ordered K0.5Na0.5SrBr3 (space group R3) by DFT (PBEsol) (remark: without LO-TO splitting) -> highest-frequency Γ mode without LO–TO splitting 147 1/cm
TaOsRh2 (space group P4/mmm) by MACE-MPA-0 (machine-learned potential) (remark: without LO-TO splitting) -> highest-frequency Γ mode without LO–TO splitting 196 1/cm